r²SCAN predicts that Cu on the Ta site (Cu$_{\mathrm{Ta}}$) (3-fold site) in ε-tantalum mononitride in No. 189 (1-in-18 replacement) has a density of states within about 0.4 eV of the Fermi level of 0.192 states/eV per atom.
MACE-MPA-0 (machine-learned potential) predicts that LaCoGeN in P4/nmm has a shear modulus (Hill average) of 51.78 GPa, a Young's modulus (Hill average) of 135.2 GPa, an elastic constant C11 of 158.7 GPa, an elastic constant C12 of 72.36 GPa, an elastic constant C13 of 99.88 GPa and an elastic constant C33 of 202.1 GPa.
r²SCAN gives BaLiCuAs$_{2}$ in No. 129 a lattice constant a of 4.496 Å, a lattice constant c of 10.34 Å, a density of 5.681 g/cm³, a mean distance to the nearest neighbour of 2.722 Å and a mean distance from Li to its 4 nearest neighbours of 2.689 Å.
HSE06 predicts that Sr$_{2}$Pd$_{3}$ZnAl$_{2}$Ga$_{2}$ in No. 24 has a theoretical band gap of 0.00 eV.
PBEsol gives a (010)-oriented surface of CdHgZnSe$_{3}$ in No. 8 (film thickness 4.2 Å) an electron affinity of 3.89 eV.
r²SCAN+rVV10 predicts that a (100)-oriented surface of Yb$_{3}$Co in No. 62 (film thickness 14.3 Å) has a density of states within about 0.2 eV of the Fermi level of 7.489 states/eV per atom.
r²SCAN predicts that LaZnGe in I-4m2 has an elastic constant C33 of 168.0 GPa, an elastic constant C44 of 55.98 GPa, a Poisson's ratio (Hill average) of 0.204, a longitudinal speed of sound in a polycrystal of 4.722 km/s, a transverse speed of sound in a polycrystal of 2.879 km/s and an elastic Debye temperature of 332.4 K.
r²SCAN gives TaMo$_{7}$Ga$_{4}$C$_{4}$ in No. 39 (far configuration) a shortest distance between the two Ta atoms of 5.167 Å.
PBEsol+DMFT gives a neutral Ni vacancy in La2FeNiGe4 in Amm2 (32-atom cell) a largest lasting moment of a d shell in the paramagnet of 1.216 μB and a largest instantaneous moment of a d shell of 2.045 μB.
r²SCAN gives a (100) film of MnAl (about 8 Å thick (on the ordered crystal's own axes), with Ga for the outermost Al) (remark: doubtful) a work function of 4.58 eV.
r²SCAN+D3(BJ)-ATM predicts that a (010)-oriented surface of Ba$_{6}$NO$_{3}$F$_{2}$ in No. 12 (film thickness 5.9 Å) has a surface energy of 0.60 J/m².
r²SCAN+rVV10 predicts that a (001)-oriented surface of calcium carbonate in No. 2 (film thickness 6.2 Å) (remark: doubtful) has an ionization energy of 6.22 eV.
LDA gives a (010)-oriented surface of bismuth niobate in No. 15 (film thickness 5.6 Å) an ionization energy of 7.86 eV.
r²SCAN predicts that Sc$_{2}$CrMnCSi$_{2}$ in No. 8 (remark: doubtful) has a volume of 14.5 Å³ per atom.
r²SCAN+rVV10 predicts that Sn$_{3}$SSe$_{5}$ in No. 157 has an electron effective mass of 0.34 electron masses.
PBEsol gives Ca$_{3}$MgHg$_{4}$As$_{4}$ in No. 1 a formation energy of -0.57 eV per atom.
r²SCAN predicts that the (11-20) surface of Cr2HfVN4 in R3m (4.5 Å film) (remark: doubtful) has a largest spin moment on one atom of 3.099 μB.
r²SCAN gives Ru4RhPt3 in P4mm a lattice constant a of 2.702 Å, a lattice constant c of 15.56 Å, a density of 15.97 g/cm³, a mean distance to the nearest neighbour of 2.656 Å and a shortest distance between two atoms of 2.591 Å.
PBEsol gives Sr$_{8}$Ir$_{4}$CoPt$_{3}$ in No. 160 a density of 6.867 g/cm³, a mean distance to the nearest neighbour of 2.768 Å, a lattice constant a of 8.609 Å, a lattice constant c of 23.90 Å, a mean distance from Pt to its 3 nearest neighbours of 2.536 Å and a mean distance from Co to its 3 nearest neighbours of 2.341 Å.
HSE12 gives a (10-11)-oriented surface of Ta$_{12}$Cr in No. 166 (film thickness 13.8 Å) a work function of 4.19 eV.
PET-OMat-S (machine-learned potential) gives Lu on the Y site (Lu$_{\mathrm{Y}}$) (site 2 of 2) in Gd$_{3}$YO$_{6}$ in No. 148 (1-in-4 replacement) a substitution energy of -0.27 eV.
HSE06 gives Ag substituting for Pt in LiLaPtSn in F-43m (1 in 8) (remark: doubtful: it includes the strain energy of another functional's geometry) a substitution energy of 2.18 eV.
LDA gives a (001) film of RhSb (about 10 Å thick) a work function of 4.87 eV.
M06-HF gives Se on the Te site (Se$_{\mathrm{Te}}$) in Cu$_{2}$CdSnTe$_{4}$ in No. 121 (1-in-16 replacement) (remark: doubtful) a theoretical widest gap near the Fermi level of 5.491 eV.
r²SCAN predicts that Br substituting for Se (5-fold site) in SrYAgSe3 in Cmcm (1 in 18) has a lattice constant a of 4.190 Å, a lattice constant b of 13.85 Å, a lattice constant c of 10.73 Å, a mean distance from the doped site to its nearest neighbour of 2.800 Å and a change in volume per atom of 0.526 %.
r²SCAN+D3(BJ)+SOC gives copper aluminum telluride in No. 6 a hole mass (harmonic mean over directions) of 0.357 m_e.
PBEsol predicts that a neutral vacancy on the Cu sublattice (V$_{\mathrm{Cu}}$) in TiCu$_{4}$ZnAl$_{2}$ in No. 123 (32-site supercell, all Δμ = 0 relative to the elemental phases) has a formation energy of 0.88 eV.
PBEsol predicts that a (11-20)-oriented surface of SrSn$_{2}$As$_{2}$ in No. 166 (film thickness 6.3 Å) has a surface energy of 0.59 J/m².
LDA predicts that a sheet of In6TeS2Se3 in Cm (2 layers) has a theoretical band gap of 0.94 eV.
LDA predicts that the (110) surface of CrGeO4 in I41md (8.8 Å film) has a work function of 6.72 eV.
HSE06 predicts that a (001)-oriented surface of tetragonal barium molybdate (film thickness 6.3 Å) has a surface energy of 0.34 J/m².
PBEsol gives Sc$_{9}$NbGe$_{6}$ in No. 174 (small pair separation) an interaction energy of the pair (negative for attraction) of -0.379 eV.